PBEsol predicts that the V_Ta[0] defect (8-fold site) in CrTa8 (I4/mmm, No. 139) (27-atom cell) has a density of states within about 0.4 eV of the Fermi level of 1.212 states/eV per atom.

PBEsol gives the (100) AlCsTe2 surface (I4/mcm, No. 140) (13.5 Å film) an electron affinity of 3.1 eV.

HSE06 predicts that the V_N[0] defect (next to 5 Ti and 1 Zr) in ordered Hf0.25Zr0.75TiN (Pm, No. 6) (24-atom cell, from the pure elements) (remark: doubtful: it includes the strain energy of another functional's geometry) has a formation energy of 4.0 eV.

BEEF-vdW gives the (10-10) IrScSn surface (P-62m, No. 189) (13.0 Å film) a work function of 4.2 eV.

PBEsol gives Fe6Ga (R-3m, No. 166) a bulk modulus of 163 GPa.

HSE06 predicts that a film with its surfaces parallel to the (100) planes of Au4InSrZn (about 7 Å thick, with Ag for the outermost Au) has a density of states within about 0.2 eV of the Fermi level of 0.295 states/eV per atom.

mBEEF predicts that Ba2S6SnTe (Pmn2_1, No. 31) has a hole mass (harmonic mean over directions) of 0.910 m_e and a median energy of the optical transitions of 4.473 eV.

HSE06 predicts that the (10-10) Au6Ba2Ge3 surface (P-62m, No. 189) (20.5 Å film) (remark: doubtful: it includes the strain energy of another functional's geometry) has a surface energy of 0.5 J/m2.